Ti$_2$Ir$_2$Co$_2$ZnIn (P$\bar{4}$m2, #115)
functional: PBEsol+DMFT
max. long-lived d moment (PM state): 0.478 Bohr magnetons
largest equal-time local magnetic moment of any d shell: 1.562 Bohr magnetons

Ni$_7$Au$_2$ (P$\bar{3}$1m, #162)
functional: PBEsol+DMFT
max. long-lived d moment (PM state): 0.404 Bohr magnetons
largest equal-time local magnetic moment of any d shell: 1.036 Bohr magnetons

Cr$_4$NiGaS$_8$ (I$\bar{4}$m2, #119), neutral missing S atom (next to 3 Cr and 1 Ga), 28-atom simulation cell
functional: PBEsol+DMFT
max. long-lived d moment (PM state): 3.205 Bohr magnetons
largest equal-time local magnetic moment of any d shell: 3.432 Bohr magnetons

Ti4SiCN (Cmc21)
functional: PBEsol+DMFT
max. long-lived d moment (PM state): 0.125 Bohr magnetons
largest equal-time local magnetic moment of any d shell: 1.565 Bohr magnetons
quasiparticle mass renormalization: 1.167

rhombohedral nickel carbide, substitutional O on the C site, 1-in-8 replacement
functional: PBEsol+DMFT
max. long-lived d moment (PM state): 0.112 Bohr magnetons
largest equal-time local magnetic moment of any d shell: 1.059 Bohr magnetons

Mn2FeAl (F-43m)
functional: PBEsol+DMFT
max. long-lived d moment (PM state): 3.175 Bohr magnetons
largest equal-time local magnetic moment of any d shell: 3.432 Bohr magnetons

olivine cobalt(III) phosphate
functional: PBEsol+DMFT
remark: not the ground state
max. long-lived d moment (PM state): 3.735 Bohr magnetons
largest equal-time local magnetic moment of any d shell: 3.765 Bohr magnetons

WC-type NbN (P-6m2)
functional: PBEsol+DMFT
max. long-lived d moment (PM state): 0.000 Bohr magnetons
largest equal-time local magnetic moment of any d shell: 1.568 Bohr magnetons

CrCoAl5 (P4/mmm)
functional: PBEsol+DMFT
max. long-lived d moment (PM state): 2.366 Bohr magnetons
largest equal-time local magnetic moment of any d shell: 2.940 Bohr magnetons

Ta$_8$Zn, thin (110)-oriented layer, approximately 14 Å thick, with Ti on the outermost Ta sites
functional: PBEsol+DMFT
max. long-lived d moment (PM state): 0.513 Bohr magnetons
largest equal-time local magnetic moment of any d shell: 1.764 Bohr magnetons
quasiparticle mass renormalization: 1.267

MnPd$_5$S (P4/mmm, #123), substitutional Mg on the Mn site, 1-in-4 replacement
functional: PBEsol+DMFT
max. long-lived d moment (PM state): 4.305 Bohr magnetons
largest equal-time local magnetic moment of any d shell: 4.362 Bohr magnetons

MoSi$_2$O$_6$ (C2/c, #15), neutral antisite Si on the Mo sublattice, 36-atom simulation cell
functional: PBEsol+DMFT
max. long-lived d moment (PM state): 0.714 Bohr magnetons
largest equal-time local magnetic moment of any d shell: 1.662 Bohr magnetons

V$_2$CoNiSi$_2$ (R$\bar{3}$m, #166), neutral antisite vanadium on the Ni sublattice, 24-atom simulation cell
functional: PBEsol+DMFT
max. long-lived d moment (PM state): 0.817 Bohr magnetons
largest equal-time local magnetic moment of any d shell: 2.092 Bohr magnetons

Fe$_5$PtPd$_4$ (P4/mmm, #123), substitutional Li on the Pd site (site 1 of 2), 25% Li-doped
functional: PBEsol+DMFT
max. long-lived d moment (PM state): 2.688 Bohr magnetons
largest equal-time local magnetic moment of any d shell: 2.857 Bohr magnetons

Zr2Ti2N3 (C2/m), (001) surface, 5.1 Å film
functional: PBEsol+DMFT
max. long-lived d moment (PM state): 0.186 Bohr magnetons
largest equal-time local magnetic moment of any d shell: 1.479 Bohr magnetons
quasiparticle mass renormalization: 1.151

Mn4ZnN3 (P63/mmc)
functional: PBEsol+DMFT
max. long-lived d moment (PM state): 4.244 Bohr magnetons
largest equal-time local magnetic moment of any d shell: 4.345 Bohr magnetons

Hf$_3$VS$_8$ (P2/m, #10), neutral missing S atom (site 2 of 4), 24-atom simulation cell
functional: PBEsol+DMFT
max. long-lived d moment (PM state): 1.724 Bohr magnetons
largest equal-time local magnetic moment of any d shell: 2.231 Bohr magnetons

FeCoPt (P-6m2), (11-20) surface, 8.2 Å film
functional: PBEsol+DMFT
max. long-lived d moment (PM state): 2.796 Bohr magnetons
largest equal-time local magnetic moment of any d shell: 2.938 Bohr magnetons

MgTiN2 (R-3m), (11-20) surface, 4.5 Å film
functional: PBEsol+DMFT
max. long-lived d moment (PM state): 0.040 Bohr magnetons
largest equal-time local magnetic moment of any d shell: 1.366 Bohr magnetons

Ca$_2$Ir$_2$Ni (Immm, #71)
functional: PBEsol+DMFT
max. long-lived d moment (PM state): 0.142 Bohr magnetons
largest equal-time local magnetic moment of any d shell: 0.986 Bohr magnetons
quasiparticle mass renormalization: 1.214

Ti$_3$In (Fm$\bar{3}$m, #225), neutral missing In atom, 32-atom simulation cell
functional: PBEsol+DMFT
max. long-lived d moment (PM state): 1.687 Bohr magnetons
largest equal-time local magnetic moment of any d shell: 2.166 Bohr magnetons

VMnAl$_2$ (F$\bar{4}$3m, #216)
functional: PBEsol+DMFT
max. long-lived d moment (PM state): 0.087 Bohr magnetons
largest equal-time local magnetic moment of any d shell: 1.962 Bohr magnetons

NaFeH3 (P63/mmc), Cr substituting for Fe, 1 in 6
functional: PBEsol+DMFT
max. long-lived d moment (PM state): 2.963 Bohr magnetons
largest equal-time local magnetic moment of any d shell: 3.234 Bohr magnetons

TiCoNiCu, (110) film, about 8 Å thick
functional: PBEsol+DMFT
max. long-lived d moment (PM state): 0.349 Bohr magnetons
largest equal-time local magnetic moment of any d shell: 1.633 Bohr magnetons
quasiparticle mass renormalization: 1.441